Calculated properties

r2SCAN predicts that Zr2TiPt4Si4 (space group No. 71) has an incompressibility of 195 GPa.

PET-OMat-S (machine-learned potential) gives Mn6Ga5Al (space group Cmmm) an incompressibility of 100 GPa.